{"formula": "RuPtCu2Al8", "sg": "C2", "xc": "GGA-PBEsol", "remark": "doubtful: it includes the strain energy of another functional's geometry", "E_f [eV atom⁻¹]": -0.34}
{"formula": "SiPI", "sg": "Ima2", "xc": "PBE+D3(BJ)", "E_f [eV atom⁻¹]": 0.02}
{"formula": "Hg2PF", "sg": "R3m", "xc": "RPBE", "remark": "doubtful: it includes the strain energy of another functional's geometry", "E_f [eV atom⁻¹]": -0.25}
{"formula": "Sr2HfZrO6", "sg": "Fm-3m", "xc": "GGA-PBE", "E_f [eV atom⁻¹]": -3.30}
{"formula": "GeMo3C3Sn", "sg": "P3m1", "xc": "PET-OMat-S (machine-learned potential)", "remark": "doubtful: it includes the strain energy of another functional's geometry", "E_f [eV atom⁻¹]": 0.35}
{"formula": "tantalum ditelluride", "sg": "P6_3/mmc", "xc": "r2SCAN+rVV10", "remark": "doubtful: it includes the strain energy of another functional's geometry", "E_f [eV atom⁻¹]": -0.37}
{"formula": "NbSi3C2Ge2", "sg": "P3m1", "xc": "MACE-MPA-0 (machine-learned potential)", "E_f [eV atom⁻¹]": 0.06}
{"formula": "ordered In0.8Ga0.2P", "sg": "R3m", "xc": "WC", "remark": "doubtful: it includes the strain energy of another functional's geometry", "E_f [eV atom⁻¹]": -0.21}